{"formula": "interstitial oxygen in amorphous indium gallium oxide (In:Ga = 1:5)", "xc": "r2SCAN", "remark": "a learned potential made the glass; not checked against measurements; it may sooner change its charge at most sites; a lower hop is often missed", "standard deviation over sites of the lowest single-hop barrier (charge 0, the O-O bond passes to another pair of O) [eV]": 0.14}
{"formula": "hydroxylated α-Al₂O₃(0001) surface with 15.3 bridging OH groups per nm²", "case": "band of the O-H stretch of OH bonded to two Al (the lower in wavenumber of 2 such; one mode per cell) at the reacting site before the step O-H* + RuCp2 → O-Ru(C5H5)* + CpH, 1.4 nm² cell", "xc": "PBEsol", "remark": "such values missed their lab check in r2SCAN+rVV10", "harmonic frequency ω [cm⁻¹]": 3674}
{"formula": "rutile TiO₂/ZrO₂ (101) superlattice", "case": "1 and 3 cation planes in turn, stress-free, space group Pc, the ideal rutile cell's axes", "xc": "PBEsol", "remark": "not checked against measurements; the cell is polar, so this may be a frozen ferroelectric's response; undoped rutile TiO2 comes out much too soft", "formal-charge ionic polarization [μC/cm²]": 9.0}
{"formula": "surface reaction Si(CH₃)₃(OC(CH₃)(CHC(CH₃)(O)))(ads) → Si(CH₃)₂(OC(CH₃)(CHC(CH₃)(O)))(ads) + CH₃(ads) on Pt(111)", "xc": "r²SCAN+rVV10//rev-vdW-DF2", "remark": "not checked against measurements", "reaction energy at infinite separation of the adsorbed species [eV]": -1.31}
{"formula": "perovskite SrHfO3 with 2 In for Hf and 1 O vacancy in 8 formula units", "case": "lowest arrangement found, stress-free, space group Pm, pseudocubic axes a ≤ b ≤ c", "xc": "r²SCAN+rVV10", "remark": "not checked against measurements; includes local shifts around the defects", "average polar shift of Hf in the a direction [angstrom]": 0.000, "b component of the average Hf polar displacement [angstrom]": 0.022, "average polar displacement of Hf along c [angstrom]": 0.023, "formal-charge ionic polarization [μC/cm²]": 2.8}
{"formula": "4H-SiC", "sg": "P63mc", "case": "Co on Si's site, 4H polytype, hexagonal (h) Si site, charge -2, 3 unpaired electrons", "xc": "PBEsol (partly with r²SCAN force constants) + T-matrix", "remark": "not checked against measurements; the defect's scattering is probably a little low; a charged defect's resonance can depend on the cell's size; leaves out scattering by the defect's spin or reorientation; from a small supercell, whose images affect the defect strongly", "lowest resonant phonon-scattering frequency, sharp or broad, from the scattering phase shifts [THz]": 5.7}
{"formula": "wurtzite GaN", "sg": "P63mc", "case": "Li on Ga's site next to P on N's site, charge -1, spin 1/2, about C3v symmetry, nucleus: N with 4 Ga at 1.95 to 1.96 Å, 3.4 Å from the atom with the most spin, mean of 3 alike", "xc": "HSE06", "¹⁴N HFC principal value A_ii (lowest in magnitude) [MHz]": 3.22, "¹⁴N HFC principal value A_ii (second largest in magnitude) [MHz]": 3.27, "largest-magnitude principal value of the ¹⁴N hyperfine tensor [MHz]": 8.57, "core-polarization contribution to the ¹⁴N isotropic hyperfine coupling constant [MHz]": -1.70}
{"formula": "α-cristobalite SiO2(101) with 4.9 single silanols per nm²", "case": "reaction O-Co(C5H5)* + HCOOH → O-Co(O2CH)* + CpH (co-reactant's ligand exchange; following O-H* + CoCp2 → O-Co(C5H5)* + CpH; the grafted Co is bonded to one O and one OH of the surface), 1.63 nm² cell", "xc": "r²SCAN+rVV10", "remark": "the reference surface isn't in its lowest form", "R(H-C) in the transition-state geometry, new bond [angstrom]": 1.32, "R(Co-O) in the transition-state geometry, new bond [angstrom]": 1.94, "R(O-H) in the transition-state geometry, bond broken [angstrom]": 1.33, "TS bond length r(Co–C), shortest of 5 bonds broken in the reaction [angstrom]": 2.16, "TS bond length r(Co–C), longest of 5 bonds broken in the reaction [angstrom]": 2.48, "lower bound on ν‡ (imaginary mode, absolute value) [cm⁻¹]": 928}
{"formula": "subsurface interstitial F under the Si-terminated TaSi2(10-12) surface", "case": "the most weakly bound atom of an adsorbed layer of 9.8 F atoms/nm² (10 per cell), with the others left on the surface, most stable site up to 2.15 Å deep", "xc": "r²SCAN+rVV10 on rescaled rev-vdW-DF2 geometries", "remark": "the same calculation in rev-vdW-DF2 missed its lab check on pure metals; the layer reconstructs the surface, and other reconstructions may be lower; metastable, as a structure with a displaced host atom lies over 1 eV lower; reference state: metastable, as a structure with a displaced host atom lies lower", "relative energy (on-surface fluorine taken as zero) [eV]": 3.26}
{"formula": "C", "sg": "Fd-3m", "case": "Li on C's site, charge +1, spin 1, about C3v symmetry, nucleus: C with 4 C at 1.54 to 1.55 Å, 2.36 Å from the atom with the most spin, mean of 3 alike", "xc": "PBEsol on HSE06 geometries", "remark": "may be spin-contaminated", "¹³C Fermi contact term a [MHz]": 11.0, "¹³C anisotropic hyperfine parameter b (A∥ = a + 2b) [MHz]": 2.56, "integrated spin magnetization in the atom's Voronoi volume [electrons]": 0.037}
{"formula": "Ti(NMe2)4 adsorbed on hydroxylated rutile SnO2(110), with 4.7 terminal OH and 4.7 bridging OH per nm²", "case": "coverage 0.78 per nm², reacted: TiC8H25N4 (with H from the surface, on O)", "xc": "rev-vdW-DF2//r²SCAN+rVV10", "remark": "not checked against measurements; depends on the slab's thickness; other products may be lower", "reactive chemisorption energy, gas-phase reference (negative = exothermic) [eV]": -1.43}
{"formula": "Ca and Hf co-doped wurtzite GaN (16.7% and 16.7% of cation sites, respectively)", "case": "(0001) film at +2% biaxial strain, one quasi-random Ga32Ca8Hf8N48 cell, uniform polarization reversal through the layered hexagonal structure", "xc": "PBEsol", "remark": "not checked against measurements", "transition-state energy for polarization switching, relative to the initial polar state [meV per formula unit]": 231.2, "reaction energy of polarization switching, E_final − E_initial, without dopant rearrangement [meV per formula unit]": -1.5, "half of the polarisation reversal 2P_s along the c-axis [μC/cm²]": 104.2}
{"formula": "fluorinated monoclinic HfO2(001), with 7.6 bridging F per nm²", "case": "O atom (in C6H15O3Si; bonded to C and Si; one of 2 alike) of reacted Si(OEt)4 (split into C6H15O3Si (on Hf and O) and C2H5O (on Hf)), coverage 0.95 per nm²", "xc": "HSE06 ΔSCF on r²SCAN+rVV10 geometries", "remark": "its lab check passed, but had no case like this; one of several forms of this termination; the surface is metastable, as it has a lower form; other products may be lower", "O 1s BE (vs. E_vac of the adsorbate-free surface, one-point calibration to experiment) [eV]": 537.94, "O 1s BE shift from the substrate signal [eV]": 1.46}
{"formula": "non-crystalline Ta₂O₅ with 4.7 surface OH per nm²", "case": "reaction O-Ti(OiPr)3* + H2O → O-Ti(OH)(OiPr)2* + iPrOH (co-reactant's ligand exchange; following O-H* + Ti(OiPr)4 → O-Ti(OiPr)3* + iPrOH; the grafted Ti is bonded to two O and one OH of the surface), 1.27 nm² cell", "xc": "transition-state theory on RPBE//r²SCAN+rVV10", "remark": "r2SCAN+rVV10 missed its lab check on barriers; one patch of a glass that a learned potential made; the barrier may be largely the molecule's release from another site", "log rate (base 10, s⁻¹ per free site) with the gas at 1 Torr as the initial state, at 100 °C": -0.4, "log rate (base 10, s⁻¹ per free site) with the gas at 1 Torr as the initial state, at 200 °C": 0.1, "log rate (base 10, s⁻¹ per free site) with the gas at 1 Torr as the initial state, at 300 °C": 0.4, "log rate (base 10, s⁻¹ per free site) with the gas at 1 Torr as the initial state, at 400 °C": 0.7}
{"formula": "Al1 N1", "sg": "F4̄3m", "case": "(111) surface, 20.2 Å slab, with a stepped cut in a cell of 6.18 × 6.18 Å at 60°, on one of the slab's two faces, for the Al atom 1.24 Å below the outermost atom", "xc": "r2SCAN", "remark": "may depend on the slab's thickness", "q_Bader [e]": 2.42, "shortest Al-N interatomic distance [angstrom]": 1.949}
{"formula": "Ge(110):H (1 H per top Ge)", "case": "etch step (*Ge)(*GeH)GeF2 + HF(g) → (*GeH)GeF3 + *GeH (HF breaking the Ge-Ge back bond; once the site has reacted with 1 HF), 1.36 nm² cell", "xc": "transition-state theory on HSE06-D3(BJ)//r²SCAN+rVV10 with a ωB97M-V cluster correction", "remark": "r2SCAN+rVV10 missed its lab check on barriers; a higher saddle may lie on the way", "log10 of the rate of passage through the TS in s⁻¹ per free site from the gas-phase reactant at 1 Torr and 25 °C": -21.4, "log10 of the rate of passage through the TS in s⁻¹ per free site from the gas-phase reactant at 1 Torr and 250 °C": -11.0, "log10 of the rate of passage through the TS in s⁻¹ per free site from the gas-phase reactant at 1 Torr and 600 °C": -5.4, "log10 of the rate constant in s⁻¹ for reaction from the adsorbed state at 25 °C": -17.1, "log10 of the rate constant in s⁻¹ for reaction from the adsorbed state at 250 °C": -4.7, "log10 of the rate constant in s⁻¹ for reaction from the adsorbed state at 600 °C": 2.0}